When AlPd2Sr2 [Fdd2, no. 43] (r2SCAN structure, axes c < a < b) is calculated with HSE06 + Boltzmann transport with a constant mean free path (remark: not checked against measurements), the orbital contribution to the transverse MR ratio (3-axis avg., B·λ = 100 T·nm) is 3.0 %, the orbital contribution to the transverse MR ratio (3-axis avg., B·λ = 1000 T·nm) is 71 %, the orbital LMR at B × MFP = 100 T nm (mean of three axes) is 0.98 % and the orbital LMR at B × MFP = 1000 T nm (mean of three axes) is 14 %.
We ran r2SCAN+rVV10//rev-vdW-DF2 on Ir(CO)3 on the (111) surface of iridium (remark: the same calculation in rev-vdW-DF2 missed its lab check) and found that its formation energy referenced to solid Ir and gas-phase CH4, H2O and H2 is 4.23 eV.